Computed values

At the r²SCAN level, Ca2ZnWO6 (space group C2/m) (remark: has imaginary modes) shows a minimum phonon frequency (negative if imaginary) of -125 cm^-1 and a highest phonon frequency ω_max of 841 cm^-1.